First-principles data

## α-GeTe, Au-on-Ge substitution (Au_Ge), doped at 1 in 16, biaxially strained by -1.5% in the (0001) plane
DFT (PBE) results
remark: doubtful: it relaxed to a cell whose proportions differ from the given one's by over 8%
substitution energy: 0.44 eV

## RbKSn₂O₃ (R3̄m, no. 166), neutral potassium-on-rubidium antisite, +1% biaxial epitaxial strain on (0001) (ordered-phase indexing), 28-atom simulation cell, elemental phases as reference
PBE+D3(BJ) results
defect formation energy: -0.10 eV